First-principles data

At the vdW-DF2 level, a phosphorus-for-arsenic substitution (site 1 of 3) in orthorhombic In₈N₃As₅ [Pmm2] (1 in every 10 substituted) (remark: doubtful: it includes the strain energy of another functional's geometry) shows an energy of substitution of -0.03 eV.
Experimentally, GaP (zinc-blende, F-43m) has a surface energy of 1.9 J/m² ((110) face). At the GGA-PBEsol level, rhombohedral gallium(III) phosphide (0001) [R3̄m] (6.4 Å thick film) shows a γ_surf of 0.98 J/m².
According to HSE, tetragonal Zn₄Cu₂Mg (100) [I4/mmm] (9.5 Å thick film) (remark: doubtful: it includes the strain energy of another functional's geometry) has a γ_surf of 1.10 J/m².
At the r²SCAN level, Y2SnTe4 [C2/m] shows a minimum distance between any two atoms of 3.031 Å.
According to mBEEF, an iridium-for-ruthenium substitution in trigonal NiRu₂Ba₃O₉ [P3̄m1] (1 in every 4 substituted) (remark: not the ground state; doubtful) has a D(E) averaged from about 0.4 eV below to about 0.4 eV above EF of 0.237 states/eV per atom, a spin polarization near the Fermi level of 14.52 %, a M_tot per cell of 10.64 μ_B and a highest spin magnetic moment among all atomic sites of 1.920 μ_B.
In the lab, Fe (Im-3m) shows a work function of 4.7 eV (approximate value, photoelectric). According to GGA-PBEsol, hexagonal iron (112̄0) [P6/mmm] (3.8 Å thick film) has a work function Φ of 4.72 eV.
At the DFT-LDA level, a neutral vacant tellurium site (site 2 of 2) in monoclinic ordered Cd₀.₅Hg₀.₅Te [P2₁/c] (32-atom supercell, referenced to the pure elements) (remark: doubtful: it includes the strain energy of another functional's geometry) shows a defect formation energy of 1.51 eV.
According to HSE, a titanium-for-tungsten substitution in tetragonal tungsten digermanide [I4/mmm] (1 in every 9 substituted) has a D(E) averaged from about 0.4 eV below to about 0.4 eV above EF of 0.217 states/eV per atom.
According to optB86b-vdW, trigonal Sn₄S₃SeTe₄ [P3m1] has a D(E) averaged from about 0.4 eV below to about 0.4 eV above EF of 0.339 states/eV per atom.
At the HSE level, a gallium-for-indium substitution (site 1 of 2) in triclinic InZn₃CuS₅ [P1] (1 in every 4 substituted) shows an energy of substitution of -0.30 eV.
At the optB88-vdW level, a neutral S vacancy in Ti4SiC2S [P-6m2] (32-atom cell) shows a D(E) averaged from about 0.4 eV below to about 0.4 eV above EF of 0.451 states/eV per atom.
According to GGA-PBEsol, P substituting for Sb (site 1 of 3) in Au5Sb3 [Pmm2] (1 in 12) has a length of lattice vector a of 7.257 Å, a b-axis length of 7.906 Å, a unit-cell parameter c of 2.934 Å, an average bond length at the dopant site (6 nearest neighbors) of 2.636 Å and a relative variation of the volume per atom of -1.073 %.
At the r2SCAN+rVV10 level, a sheet of Ge3As2P [C2/m] (1 layer) shows an E_vac − E_VBM of 5.68 eV.
According to rev-vdW-DF2, tetragonal Al₂La₃Mg (110) [P4/mmm] (10.6 Å thick film) has a D(E) averaged from about 0.2 eV below to about 0.2 eV above EF of 1.002 states/eV per atom.
According to DFT-LDA, a neutral chlorine-on-manganese antisite defect in cubic perovskite cesium manganese trichloride (30 atoms per supercell) has a M_tot per cell of 2 μ_B and a highest spin magnetic moment among all atomic sites of 4.634 μ_B.
At the rVV10 level, triclinic CuN₃C₃H₄Cl [P1̄] shows a length of lattice vector a of 6.586 Å, a b-axis length of 6.656 Å and a unit-cell parameter c of 6.706 Å.
At the mBJ level, a bismuth-for-strontium substitution in tetragonal AlSr₂BaO₄F [I4/mcm] (1 in every 8 substituted) shows a M_tot per cell of 1 μ_B and a highest spin magnetic moment among all atomic sites of 0.497 μ_B.
According to HSE, high-temperature barium germanate (100) (6.8 Å thick film) has a calculated minimum direct band gap of 5.152 eV.
At the BLYP level, orthorhombic BiZrHf (010) [Pnma] (7.8 Å thick film) shows a work function Φ of 2.81 eV.
According to AM05, a neutral Mg interstitial in Mg2Cd2S3Se [Cm] (32-atom cell, from the pure elements) (remark: doubtful: it includes the strain energy of another functional's geometry) has a defect formation energy of 1.26 eV.
According to HSE, a (110)-oriented film of PtCo₂ (slab thickness ca. 7 Å, Miller indices {100} referred to the underlying cubic lattice) (remark: doubtful: the cells may be in different spin or electronic states, so their differences needn't come from the stated change) has a work function Φ of 4.66 eV.
At the MS0 level, neutral nitrogen in an interstitial position in trigonal NiCo₂HfSi₅ [P3m1] (36-atom supercell, referenced to the pure elements) (remark: doubtful: it includes the strain energy of another functional's geometry) shows a defect formation energy of -1.08 eV.
At the GGA-PBEsol level, a chlorine-for-selenium substitution (next to 3 Cr and 1 Cu) in tetragonal Cr₄InCuSe₈ [I4̄m2] (1 in every 16 substituted) shows a D(E) averaged from about 0.4 eV below to about 0.4 eV above EF of 0.280 states/eV per atom, a spin polarization near the Fermi level of 36.35 %, a M_tot per cell of 24.09 μ_B and a highest spin magnetic moment among all atomic sites of 2.979 μ_B.
According to rVV10, monoclinic NbTa₂Se₆H₃ [Cm] has a ΔHf of -0.69 eV atom⁻¹.